Formula, Symmetry, System, Functional, Remark, Electron band mass [mₑ]
In2Ga4P2SbAs3, "P1, triclinic", -, DFT-PBEsol, doubtful: the gap is so narrow that the bands may be inverted, 0.02
Zn3GaBN4, "Cc, monoclinic", -, SCAN, -, 0.26
SnBiSbTe4, "R3m, rhombohedral", -, r2SCAN+rVV10, -, 0.14
InGaS3, "R3c, rhombohedral", -, DFT-PBE, -, 0.08
Sn3Si2GeO12, "P2, monoclinic", -, DFT-PBE, -, 0.50
delta-gallium monoselenide, -, "two-dimensional (2D) nanosheet, layer count 2", r2SCAN+D3(BJ), -, 0.15
Hf4PtS8Se2, Cm, -, PBE+D3(BJ), -, 0.90
Sb2SeTe2, "R3m, rhombohedral", -, r2SCAN+D3(BJ), -, 0.11
Sr2TiZrO6, P4/mcc, -, DFT-PBEsol, doubtful, 0.79
Sn3S5Se, "Cm, monoclinic", -, PBE+D3(BJ), doubtful, 0.37
2H-tungsten(IV) telluride, -, "two-dimensional (2D) nanosheet, layer count 2", vdW-DF2, -, 0.34
Zr2TiSiO8, "I-4m2, tetragonal", -, DFT-PBE, -, 1.61
ordered In0.5Ga0.5Se, "P3m1, trigonal", "two-dimensional (2D) nanosheet, 1-layer", PBE+D3(BJ), -, 0.16
MgIn6HfO12, "C2, monoclinic", -, DFT-PBE, -, 0.24
Sc2InGaO6, "R3, rhombohedral", -, TPSS, -, 0.37
Th2SiGeO8, "I-4m2, tetragonal", -, DFT (LDA), -, 0.68
SnGe2SiO8, "Pm, monoclinic", -, DFT-PBE, -, 0.21
YNbO4, P2/c, -, DFT-PBEsol, -, 1.77
H5As3O10 (triarsenic acid), "P-1, triclinic", -, PBEsol+D3(BJ), -, 0.56
CdZn4S4Te, "R3m, rhombohedral", -, PBE+D3(BJ), doubtful: the gap is so narrow that the bands may be inverted, 0.13
Cs2PdBiAs, Amm2, -, DFT-PBE, -, 0.31
YInAl4N6, "Cm, monoclinic", -, DFT-PBEsol, -, 0.28
ordered Sn0.25Si0.75O2, "C2/m, monoclinic", -, DFT-PBEsol, -, 0.37
Na3BSe2S, "Cc, monoclinic", -, DFT (LDA), -, 1.21